Q: What does DFT-HSE06 give for a Ge atom (bonded to 3 Ge at 2.46 to 2.52 Å; 0.0 Å from the defect's centre; 0.6 Å into the Ge from the interface) at a Ge dangling bond (backed by three Ge) (charge -1; 0.6 Å into the Ge from the interface) in a stack of GeO2 on (001) germanium (remark: one small model of the interface)?
A: The ground-state intrinsic atomic orbital (IAO) charge on the germanium atom is -0.11 e.